Simulation summary

At the DFT-LDA level, PbSiGe2 (space group P-4m2, no. 115) (uniaxial strain ε = -1.2% along [100]) shows a total energy per atom referenced to zero strain of 1.176 meV per atom and a uniaxial stress (tension positive) of -1.252 GPa. At the GGA-PBE level, ordered Al0.25Ga0.75Sb (space group P-43m, no. 215) ((110) biaxial strain, ε = -1.2%) shows a total energy per atom referenced to zero strain of 2.831 meV per atom and a half-trace of the in-plane stress tensor (compression negative) of -1.230 GPa. According to GGA-PBEsol, rutile tin dioxide (space group P4_2/mnm, no. 136) (+1.2% [100]/[001] shear strain) has a total energy per atom referenced to zero strain of 0.493 meV per atom and a tangential stress of 1.069 GPa. At the GGA-PBE level, ScGaO3 (space group R32, no. 155) ((0001) in-plane biaxial strain of +2%, no out-of-plane cell relaxation) (remark: doubtful) shows a total energy per atom referenced to zero strain of 11.51 meV per atom. According to MACE-MPA-0 (machine-learned potential), Sn6Ge3Si (space group R3m) (+0.8% biaxial strain in the (0001) plane) has a total energy per atom referenced to zero strain of 0.902 meV per atom and a half-trace of the in-plane stress tensor (compression negative) of 0.592 GPa. At the PET-MAD-S 1.6 (machine-learned potential) level, ordered Ge0.5Si0.5O2 (space group P2_1/c, no. 14) ((010) biaxial strain, ε = -1.2%) shows a total energy per atom referenced to zero strain of 3.855 meV per atom and a half-trace of the in-plane stress tensor (compression negative) of -6.051 GPa. At the DFT-LDA level, TiWO5 (space group Amm2, no. 38) ((010) biaxial strain, ε = +1.5%) shows a total energy per atom referenced to zero strain of 8.085 meV per atom and a half-trace of the in-plane stress tensor (compression negative) of 6.983 GPa. According to PET-OMat-S (machine-learned potential), HfAl (space group P-6m2, no. 187) (+2% [1-100] uniaxial strain, lateral dimensions fixed) has a total energy per atom referenced to zero strain of 3.149 meV per atom and a uniaxial stress (tension positive) of 2.551 GPa. According to PBE+D3(BJ), In2GaP2Sb (space group P3m1, no. 156) (+3% [0001]/[11-20] shear strain) has a total energy per atom referenced to zero strain of 1.790 meV per atom and a tangential stress of 0.706 GPa. According to GGA-PBEsol, Li2TaSbO6 (space group R3, no. 146) ((11-20) biaxial strain, ε = +1.2%) has a total energy per atom referenced to zero strain of 2.797 meV per atom and a half-trace of the in-plane stress tensor (compression negative) of 3.836 GPa. At the MACE-MPA-0 (machine-learned potential) level, AlVAs2Br2 (space group I-4m2, no. 119) ((001) in-plane biaxial strain of +3%, no out-of-plane cell relaxation) shows a total energy per atom referenced to zero strain of 14.73 meV per atom and a half-trace of the in-plane stress tensor (compression negative) of 3.140 GPa. According to rigid-ion Morse (force field), zinc aluminate spinel (uniaxial strain ε = -0.8% along [001]) has a total energy per atom referenced to zero strain of 0.254 meV per atom and a uniaxial stress (tension positive) of -1.091 GPa. According to PET-OMAD-S (machine-learned potential), WMoN2 (space group P-3m1) (+3% uniaxial strain along [1-100], other dimensions held) has a total energy per atom referenced to zero strain of 14.07 meV per atom and a uniaxial stress (tension positive) of 14.83 GPa. At the SevenNet-0 (machine-learned potential) level, ordered NiGe0.5Si0.5 (space group P2_1/m, no. 11) (+2% [010] uniaxial strain, lateral dimensions fixed) shows a total energy per atom referenced to zero strain of 2.724 meV per atom and a uniaxial stress (tension positive) of 3.337 GPa. At the PET-OMat-S (machine-learned potential) level, LaHg2 (space group P6/mmm, no. 191) ((0001) biaxial strain, ε = -2%) shows a total energy per atom referenced to zero strain of 5.914 meV per atom and a half-trace of the in-plane stress tensor (compression negative) of -1.741 GPa. At the PET-OMAD-S (machine-learned potential) level, TiNbRu4IrAl3 (space group Amm2, no. 38) ((100) biaxial strain, ε = -0.75%) shows a total energy per atom referenced to zero strain of 1.791 meV per atom and a half-trace of the in-plane stress tensor (compression negative) of -2.798 GPa.